free-standing (111) slab of monoclinic (P21/c) Hf$_{0.5}$Zr$_{0.5}$O$_2$ with 3 cation layers, Hf/Zr/Hf/Zr plane sequence, bare faces
functional: r2SCAN+rVV10
remark: not checked against measurements
surface stress along the cell's 7.29 Å edge (positive if tensile): 4.63 N/m
surface stress perpendicular to the cell's 7.29 Å edge (positive if tensile): 2.07 N/m
magnitude of the shear surface stress along the cell's 7.29 Å edge: 1.31 N/m